compound & space group & system & method & result \\
\hline
triclinic ZnSb2F12 & P-1 & free carriers (electrons) & r2SCAN with spin–orbit coupling & peak τ-scaled power factor σS²/τ at 300 K 3.4 ×10¹⁰ W/(m K² s); peak τ-scaled power factor σS²/τ at 600 K 9.2 ×10¹⁰ W/(m K² s); peak τ-scaled power factor σS²/τ at 900 K 16 ×10¹⁰ W/(m K² s) \\
triclinic BiGeF5 & P1 & free carriers (electrons) & r2SCAN with spin–orbit coupling & peak τ-scaled power factor σS²/τ at 300 K 7.7 ×10¹⁰ W/(m K² s); peak τ-scaled power factor σS²/τ at 600 K 11 ×10¹⁰ W/(m K² s); peak τ-scaled power factor σS²/τ at 900 K 13 ×10¹⁰ W/(m K² s) \\
rhombohedral PbZrO3 & R-3c & free carriers (electrons) & r2SCAN with spin–orbit coupling & maximum S²σ/τ at 300 K for abs(S) ≥ 100 μV/K 9.6 ×10¹⁰ W/(m K² s) \\
rock-salt RbF & Fm-3m & electrons & r2SCAN with spin–orbit coupling & peak τ-scaled power factor σS²/τ at 300 K 2.9 ×10¹⁰ W/(m K² s); peak τ-scaled power factor σS²/τ at 600 K 8.1 ×10¹⁰ W/(m K² s); peak τ-scaled power factor σS²/τ at 900 K 15 ×10¹⁰ W/(m K² s) \\
Cs2AgSbCl6 double perovskite & Fm-3m & holes in the valence band & r2SCAN with spin–orbit coupling & peak τ-scaled power factor σS²/τ at 300 K 15 ×10¹⁰ W/(m K² s); peak τ-scaled power factor σS²/τ at 600 K 36 ×10¹⁰ W/(m K² s); peak τ-scaled power factor σS²/τ at 900 K 52 ×10¹⁰ W/(m K² s) \\
orthorhombic-I HfO2 & Pbca & holes in the valence band & r2SCAN with spin–orbit coupling & peak τ-scaled power factor σS²/τ at 300 K 15 ×10¹⁰ W/(m K² s); peak τ-scaled power factor σS²/τ at 600 K 35 ×10¹⁰ W/(m K² s); peak τ-scaled power factor σS²/τ at 900 K 44 ×10¹⁰ W/(m K² s) \\
tetragonal CaCl2 & - & free carriers (electrons) & HSE06 with spin–orbit coupling & peak τ-scaled power factor σS²/τ at 300 K 6.6 ×10¹⁰ W/(m K² s); peak τ-scaled power factor σS²/τ at 600 K 24 ×10¹⁰ W/(m K² s); peak τ-scaled power factor σS²/τ at 900 K 50 ×10¹⁰ W/(m K² s) \\
orthorhombic Sc2S3 & Fddd & free carriers (electrons) & r2SCAN with spin–orbit coupling & peak τ-scaled power factor σS²/τ at 300 K 12 ×10¹⁰ W/(m K² s); peak τ-scaled power factor σS²/τ at 600 K 30 ×10¹⁰ W/(m K² s); peak τ-scaled power factor σS²/τ at 900 K 47 ×10¹⁰ W/(m K² s) \\
SnHPO3 & Cc & holes & r2SCAN with spin–orbit coupling & peak τ-scaled power factor σS²/τ at 300 K 7.8 ×10¹⁰ W/(m K² s); peak τ-scaled power factor σS²/τ at 600 K 18 ×10¹⁰ W/(m K² s); peak τ-scaled power factor σS²/τ at 900 K 26 ×10¹⁰ W/(m K² s) \\
Ba2SrMoO6 & I4/m & electrons & r2SCAN with spin–orbit coupling & peak τ-scaled power factor σS²/τ at 300 K 11 ×10¹⁰ W/(m K² s); peak τ-scaled power factor σS²/τ at 600 K 31 ×10¹⁰ W/(m K² s); peak τ-scaled power factor σS²/τ at 900 K 44 ×10¹⁰ W/(m K² s) \\
cubic Mg2Si & Fm-3m & free carriers (electrons) & HSE06 with spin–orbit coupling & maximum S²σ/τ at 300 K for abs(S) ≥ 100 μV/K 7.7 ×10¹⁰ W/(m K² s); maximum S²σ/τ at 600 K for abs(S) ≥ 100 μV/K 41 ×10¹⁰ W/(m K² s) \\
trigonal Ba3TiSn2O9 & P-3m1 & free carriers (electrons) & HSE06 with spin–orbit coupling & peak τ-scaled power factor σS²/τ at 300 K 5.1 ×10¹⁰ W/(m K² s); peak τ-scaled power factor σS²/τ at 600 K 9.8 ×10¹⁰ W/(m K² s); peak τ-scaled power factor σS²/τ at 900 K 17 ×10¹⁰ W/(m K² s) \\